We ran r2SCAN on CoNdSi₂ [Cmcm] (remark: 4f moments left out) and found that its magnetic moment is 0.00 Bohr magnetons per atom.
When SnAg₂F₈ [C2/m] is calculated with r2SCAN+rVV10, the magnetic moment is 0.00 Bohr magnetons per atom.
We ran r2SCAN on Sn₇Ir₅ [I4mm] and found that its magnetic moment is 0.00 Bohr magnetons per atom.
We ran r2SCAN+rVV10 on Y₂Se₃ [Fddd] and found that its magnetic moment is 0.00 Bohr magnetons per atom.
When MnCo5Al4 [R-3m] is calculated with r2SCAN (remark: the magnetic order is undecided), the magnetic moment is 0.00 Bohr magnetons per atom.
When ordered Mg₀.₂₅Zn₀.₇₅O [Cm] is calculated with r2SCAN+rVV10, the magnetic moment is 0.00 Bohr magnetons per atom.
We ran r2SCAN on Sc3Al5O12 [Ia-3d] and found that its magnetic moment is 0.00 Bohr magnetons per atom.
We ran r2SCAN on Y₃Te₂ [Pnma] and found that its magnetic moment is 0.00 Bohr magnetons per atom.
When GeIBr [R3̄m] is calculated with HSE06+D3, the magnetic moment is 0.00 Bohr magnetons per atom.
When Ni₂DyB₂ [C2/c] is calculated with r2SCAN (remark: 4f moments left out), the magnetic moment is 0.00 Bohr magnetons per atom.
When TiZr₂N [P6₃/mmc] is calculated with r2SCAN, the magnetic moment is 0.00 Bohr magnetons per atom.
When AlPd₄Ni [Cmmm] is calculated with r2SCAN, the magnetic moment is 0.00 Bohr magnetons per atom.
We ran r2SCAN on Pb₄Tl₅ [I4/mmm] and found that its magnetic moment is 0.00 Bohr magnetons per atom.
We ran r2SCAN+rVV10 on Ti₃La₄O₁₂ [R3̄] and found that its magnetic moment is 0.00 Bohr magnetons per atom.
When Ga₅Ru₆Ge [Cmmm] is calculated with r2SCAN, the magnetic moment is 0.00 Bohr magnetons per atom.
We ran r2SCAN on Cu₅RbSe₃ [Pmma] and found that its magnetic moment is 0.00 Bohr magnetons per atom.